Sc2TaNbRu4Si4 (Pm) by RPBE (remark: doubtful: it includes the strain energy of another functional's geometry) → energy relative to the composition-weighted average of ScTaRu2Si2 and ScNbRu2Si2 in their Pmn21 forms -0.166 meV/atom